BiTe2Br4 [P-1] / r²SCAN+rVV10 / calculated direct band gap 1.102 eV
La2Pd3IrSn4 [P-4m2], neutral Sn vacancy (site 1 of 3), 30-atom cell / N12 (remark: doubtful: the cell's symmetry or starting geometry may have kept it from a lower structure) / density of states within about 0.4 eV of the Fermi energy 0.704 states/eV per atom